Simulation summary

Q: What does r2SCAN give for Nb2Ta6Ti (P-3m1)?
A: The rigidity modulus is 50 GPa and the modulus of elasticity is 137 GPa.

Task: estimate the r2SCAN result for Ba2FeO4 (P2_1/c).
Answer: ΔEf -2.5 eV per atom

Task: estimate the PBEsol result for alpha-GeTe (R3m).
Answer: mean linear thermal expansion coefficient at 300 K (full QHA, PBEsol) 13.6 10⁻⁶/K, fraction of the positive expansion contribution compensated by NTE modes (mode Grüneisen parameter γi < 0) at 300 K, calculated with PBEsol 5 %, minimum principal thermal expansion coefficient at 300 K (PBEsol) -0.6 10⁻⁶/K and PBEsol maximum directional coefficient of thermal expansion α_max at 300 K 19.1 10⁻⁶/K
As measured, GeTe (R3m) has a linear thermal expansion coefficient of 23 10⁻⁶/K (298 K).

Q: What does r2SCAN give for CdK2Sb2Sr (Pmc2_1)?
A: The ΔEf is -0.8 eV per atom.

Q: What does r2SCAN give for K3SmO3 (Imma)?
A: The ion-clamped dielectric constant (r²SCAN) is 3.03.

Q: What does r2SCAN+rVV10 give for AgF3Mg (Pnma)?
A: The ρ is 5.36 g cm⁻³ and the cohesive energy is 4.33 eV per atom.

Task: estimate the r2SCAN result for ordered Hf0.5Zr0.5 (P-6m2).
Answer: ρ 9.95 g cm⁻³, formation energy with respect to competing phases 10 meV/atom, cohesive energy 6.04 eV per atom and electronic DOS g(EF) 0.66 per eV per atom

Q: What does r2SCAN+rVV10 give for GaGeNSr2 (P2_1/m)?
A: The ΔEf is -0.8 eV per atom.

Q: What does r2SCAN give for an A15 IrMo3(211) slab?
A: The WF is 4.5 eV.

Q: What does Meep, on r2SCAN give for TiPtSi (Pnma)?
A: The wire-grid polarizer extinction ratio at 248 nm is 36.0 dB and the wire-grid polarizer transmittance at 248 nm is 44 %.

Q: What does r2SCAN+rVV10 give for Ba3Ge2N2 (P2_1/m)?
A: The rigidity modulus is 24 GPa and the modulus of elasticity is 62 GPa.

Task: estimate the HSE06 result for Al2Ca4O11Si2 (R-3c).
Answer: computed Eg^dir 6.66 eV

Task: estimate the r2SCAN+rVV10 result for Cu4InZr (F-43m).
Answer: ωp,mid/ωp,max (principal values) 1, flat-surface solar absorptance 36 %, visible light transmittance of a film 200 nm thick 0.00 %, plasmonic quality factor −ε1/ε2 at 555 nm 0.78, 555 nm reflectivity 71 % and reflectivity difference ΔR between polarisations at λ = 555 nm 0 points

Task: estimate the Boltzmann equation in PET-OMat, on a structure that the potential relaxed and DFT didn't result for Mg3NiO4 (Pm-3m) (temperature: 300).
Answer: mean relative phonon linewidth at 300 K (BTE, machine-learning potential) 1.21 %, proportion of lattice thermal conductivity due to interband phonon tunnelling at 300 K (Boltzmann transport, machine-learned interatomic potential) 2.28 %, fractional four-phonon scattering rate Γ4/Γ_tot of heat-carrying phonons at 300 K from the Boltzmann transport equation (BTE) using an ML interatomic potential 8.0 % and κ-weighted median phonon MFP (MLIP, BTE, 300 K) 88.0 nm

Q: What does r2SCAN+U give for Cs4P2Zn (R-3m)?
A: The κph,a (300 K, r2SCAN+U BTE) is 0.63 W/(m·K), the lattice thermal conductivity along the b axis at 300 K (BTE, r2SCAN+U) is 0.63 W/(m·K), the phonon thermal conductivity in the c direction at 300 K from the BTE with r2SCAN+U force constants is 0.54 W/(m·K), the phonon thermal conductivity κph in the direction where it is highest, from the Boltzmann equation with r2SCAN+U at 300 K is 0.63 W/(m·K), the r2SCAN+U BTE phonon MFP at 50% thermal conductivity accumulation at 300 K is 14.0 nm and the average lattice thermal conductivity of the isotopically pure crystal at 300 K (BTE, r2SCAN+U) is 0.60 W/(m·K).

Task: estimate the r2SCAN+rVV10 result for Zn5TeSe4 (I-4) (temperature: 300).
Answer: highest principal lattice thermal conductivity (LTC) at 300 K from an r2SCAN phonon BTE calculation 13.27 W/(m·K), isotopically pure average lattice thermal conductivity at 300 K (r2SCAN, BTE) 13.67 W/(m·K), r2SCAN+rVV10 four-phonon scattering fraction for heat-carrying modes at 300 K 14.2 %, r2SCAN BTE mean free path Λ50 at 50% thermal conductivity accumulation at 300 K 165.4 nm, lattice contribution to the thermal conductivity along a at 300 K (Boltzmann transport, r2SCAN functional) 13.27 W/(m·K) and component of the lattice thermal conductivity tensor along b at 300 K (DFT-r2SCAN, BTE) 13.27 W/(m·K)